First-principles data

tetragonal ordered Zr0.5Ti0.5GeSb (P4mm, No. 99), 121Sb Mössbauer spectroscopy
functional: r2SCAN meta-GGA
mean isomer shift against InSb: 0.12 mm/s

Cs2Sc2USe6 (C2/m)
functional: r2SCAN+rVV10
net moment: 0.00 μB/atom

rhombohedral SrRh6Se8 (R-3, No. 148)
functional: r2SCAN meta-GGA
mean Bader basin volume (Sr): 19.0 Å³
mean Bader basin volume (Rh): 16.1 Å³
mean Bader basin volume (Se): 23.8 Å³

Y2AuGa3 (Cm)
functional: r2SCAN meta-GGA
elastic constant (C46): 5.7 GPa

orthorhombic RbAgPu2S4 (Cmcm, No. 63)
functional: HSE06 hybrid DFT
theoretical band gap: 1.12 eV

cubic RhPdAuSn (F-43m, No. 216)
functional: r2SCAN meta-GGA
plasma frequency: 6.09 eV
rms Fermi velocity: 6.53 ×10⁵ m/s
resistivity times mean free path: 9.37 ×10⁻¹⁶ Ω m²

monoclinic Ta2Nb2In (C2/m, No. 12)
functional: r2SCAN meta-GGA
states at Fermi level with spin-orbit coupling: 0.91 per eV per atom

monoclinic fluorobenzoic acid (P21/c, No. 14)
functional: r2SCAN+rVV10
electron density of states mass: 4.7 m_e
effective density of conduction states at 300 K: 2.5e+20 per cm³
distance to the next conduction band: 0.00 eV
hole mass: 2.8 m_e
hole density of states mass: 6.4 m_e
effective density of valence states at 300 K: 4.1e+20 per cm³

monoclinic K5LiGe2O7 (P21/c, No. 14)
functional: r2SCAN meta-GGA
energy above hull: 0.0 meV/atom
cohesive energy: 4.17 eV/atom
density: 3.11 g/cm³

monoclinic TaPt8Zn2 (C2/m, No. 12)
functional: r2SCAN meta-GGA
field gradient Vzz (Ta): -4.71 ×10²¹ V/m²
field gradient's asymmetry (Ta): 0.88
quadrupole coupling size (Ta): 361 MHz
highest NQR line (Ta): 70.9 MHz
field gradient Vzz (Zn): -2.19 ×10²¹ V/m²
field gradient's asymmetry (Zn): 0.45

CuV2O6 (C2/c)
functional: r2SCAN meta-GGA
bulk modulus: 68 GPa

triclinic C48H20Cl4 (P-1, No. 2)
functional: r2SCAN+rVV10
hole mass (at 4° from a): 6.9 m_e
hole mass (at 8° from c): 17 m_e
hole mass (at 8° from the normal to the ac plane): 32 m_e

rhombohedral TlIn2NpBr6 (R3, No. 146)
functional: HSE06 hybrid DFT
theoretical least direct gap: 3.30 eV

shimazakiite-4O (dicalcium diborate)
functional: r2SCAN meta-GGA
elastic constant (C11): 120 GPa
elastic constant (C12): 54.7 GPa
elastic constant (C13): 65.6 GPa
elastic constant (C22): 197 GPa
elastic constant (C23): 64.9 GPa
elastic constant (C33): 159 GPa

monoclinic MnPt3Zn (C2/c, No. 15)
functional: r2SCAN meta-GGA
mean Bader basin volume (Mn): 9.9 Å³
mean Bader basin volume (Pt): 17.8 Å³
mean Bader basin volume (Zn): 10.3 Å³

orthorhombic CoPt6Zn5 (Immm, No. 71)
functional: r2SCAN meta-GGA
resistivity times mean free path along worst axis: 19.9 ×10⁻¹⁶ Ω m²

tetragonal Pd14AlSn (P4/mmm, No. 123)
functional: r2SCAN meta-GGA
reflectance (450 nm): 59 %
reflectance (550 nm): 63 %
reflectance (633 nm): 68 %
reflectance (650 nm): 68 %

tetragonal Nb14WAl (P4/mmm, No. 123)
functional: r2SCAN meta-GGA
electrons per atom (filled shells, Nb 4d): 4.2
band centre from the Fermi level (filled shells, Nb 4d): -1.77 eV
electrons per atom (filled shells, W 5d): 4.9
band centre from the Fermi level (filled shells, W 5d): -2.03 eV
electrons per atom (filled shells, Al 3p): 2.3
band centre from the Fermi level (filled shells, Al 3p): -2.59 eV

orthorhombic La5Sb4Te (Immm, No. 71)
functional: r2SCAN+rVV10
elastic constant (C11): 101 GPa
elastic constant (C12): 15.4 GPa
elastic constant (C13): 58.5 GPa
elastic constant (C22): 145 GPa
elastic constant (C23): 15.4 GPa
elastic constant (C33): 99.3 GPa

monoclinic Ti(HPO4)2·H2O (P21/c, No. 14)
functional: r2SCAN+rVV10
electrons per atom (filled shells, Ti 3d): 1.9
band centre from the valence band top (filled shells, Ti 3d): -3.65 eV
electrons per atom (filled shells, H 1s): 0.4
band centre from the valence band top (filled shells, H 1s): -6.77 eV
electrons per atom (filled shells, P 3p): 1.0
band centre from the valence band top (filled shells, P 3p): -5.04 eV

tetragonal Mo2CrGe (P42/mmc, No. 131)
functional: r2SCAN meta-GGA
mean field temperature: 1890 K
Curie Weiss temperature: -1630 K
magnon bandwidth: 519 meV
fastest magnon speed: 190 km/s

hexagonal Y3Mg3Cu2Ga (P-62m, No. 189)
functional: r2SCAN meta-GGA
mean Bader charge (Y): 1.50 e
mean Bader charge (Mg): 1.27 e
mean Bader charge (Cu): -2.59 e
mean Bader charge (Ga): -3.13 e

rhombohedral Cs3Np3ZrS8 (R-3m, No. 166)
functional: HSE06 hybrid DFT
theoretical band gap: 0.87 eV

rhombohedral Ta12V (R-3m, No. 166)
functional: r2SCAN meta-GGA
nearest neighbours (Ta–Ta): 2.53 Å
nearest neighbours (Ta–V): 2.62 Å

C11H11N3S2 (P-1)
functional: r2SCAN+rVV10
electron density of states mass: 4.8 m_e
effective density of conduction states at 300 K: 2.6e+20 per cm³
distance to the next conduction band: 0.03 eV
hole mass: 23 m_e
hole density of states mass: 10 m_e
effective density of valence states at 300 K: 8.2e+20 per cm³

triclinic CsPBr3 (P-1, No. 2)
functional: r2SCAN+rVV10
electrons per atom (filled shells, Cs 5p): 6.0
band centre from the valence band top (filled shells, Cs 5p): -7.17 eV
electrons per atom (filled shells, P 3p): 2.9
electrons per atom (filled shells, Br 4p): 5.4
band centre from the valence band top (filled shells, Br 4p): -2.30 eV

monoclinic Cs2SiTe2S (C2/m, No. 12)
functional: r2SCAN+rVV10
nearest neighbours (Si–S): 2.21 Å
nearest neighbours (Si–Te): 2.45 Å
nearest neighbours (Cs–Te): 3.72 Å

triclinic K2Cu3Ge5O14 (P-1, No. 2)
functional: r2SCAN meta-GGA
distance to the next valence band of its spin: 0.14 eV

monoclinic HgC4N3H5Cl2 (P21/m, No. 11)
functional: r2SCAN+rVV10
bulk modulus: 17 GPa

orthorhombic Sr3Ca4Sn3N2 (Cmmm, No. 65)
functional: r2SCAN meta-GGA
mean Bader basin volume (Sr): 19.9 Å³
mean Bader basin volume (Ca): 15.7 Å³
mean Bader basin volume (Sn): 50.0 Å³
mean Bader basin volume (N): 21.6 Å³

Ba2Cu2PaS5 (C2/m)
functional: r2SCAN meta-GGA
nearest neighbours (Cu–S): 2.30 Å
nearest neighbours (Pa–S): 2.69 Å
nearest neighbours (Ba–S): 3.08 Å

monoclinic Tl3Pu2ZrS6 (C2/m, No. 12)
functional: r2SCAN+rVV10
mean Bader basin volume (Tl): 29.2 Å³
mean Bader basin volume (Pu): 20.8 Å³
mean Bader basin volume (Zr): 13.2 Å³
mean Bader basin volume (S): 27.3 Å³